Compound  Case  Method  Remark  C_Q (e²qQ/h) of ¹⁷O [MHz]
amorphous InGaZnO₄ with a low mass density of 4.75 g cm⁻³  O atom (bonded to 2 In and 1 Ga; 3.69 Å from the defect) at an O vacancy holding one H (charge +1; as H on metal; the missing O was bonded to 3 In; nearest metals In at 1.9 Å, In at 2.1 Å, In at 2.1 Å, Zn at 3.2 Å and Zn at 3.4 Å)  HSE06 on r²SCAN geometries  such values missed their lab check; a learned potential made the glass  -4.16